Simulation summary

Crystal	Symmetry	Case	Functional	Remark	Result
SnNa<sub>3</sub>	I4/mmm	-	r2SCAN	-	electronic density of states near the Fermi level (within about 0.4 eV) 0.385 states/eV per atom
ZrHfGe<sub>2</sub>O<sub>8</sub>	I-4m2	antimony incorporated on the germanium sublattice (Sb<sub>Ge</sub>) (site 1 of 2), 1 in 6	PBEsol	doubtful	ΔE<sub>sub</sub> 3.45 eV
TiZrNb<sub>2</sub>O<sub>8</sub>	I4/mmm	-	PBEsol	-	enthalpy of formation -2.83 eV/atom
NaLaOSe	R3m	neutral Se vacancy, 28-atom cell, from the pure elements	r2SCAN	-	formation enthalpy 4.21 eV
MgZn2O3	P31m	neutral Zn vacancy (site 2 of 2), 36-atom cell	revPBE	-	total spin moment per cell 1.914 Bohr magnetons; largest atomic spin magnetic moment 0.177 Bohr magnetons
GaInSeTe	R3m	under -2.4% of biaxial strain in the (0001) plane (on the ordered crystal's own axes)	PBE+D3(BJ)	-	cell parameter a 3.962 Å; cell parameter along the c axis 25.33 Å
η-Sn<sub>4</sub>Au	Ccce	(001) surface, 13.0 Å film	PBE	-	work function Φ 4.22 eV
hcp scandium	P6<sub>3</sub>/mmc	(10-10) surface, 14.4 Å film	r2SCAN+rVV10	doubtful: it includes the strain energy of another functional's geometry	surface energy per unit area 1.40 J/m^2